S substituting for Cl in Mg2PCl in R3m (1 in 7) was studied in MACE-MPA-0 (machine-learned potential), where its substitution energy equals -0.52 eV.
A substitutional Te impurity at the S site (TeS) in shandite-type Sn2Ni3S2 in R-3m (1 of 8 replaced) was studied in PET-OMat-S (machine-learned potential), where its substitution energy equals 0.98 eV.